r2SCAN run on anti-bixbyite Mg3Sb2 finished: volumetric mass density = 3.56 g/cm³, E_hull (compound itself excluded from the hull) = -120 meV/atom, energy of cohesion = 2.56 eV per atom [lab value: Mg3Sb2 (hexagonal, P-3m1): density 4 g/cm³]
r2SCAN run on monoclinic C4 Nb1 Ti2 W1 in #10 finished: volumetric mass density = 8.37 g/cm³, E_hull (compound itself excluded from the hull) = 56 meV/atom, energy of cohesion = 7.45 eV per atom, density of states at the Fermi level = 0.35 per eV per atom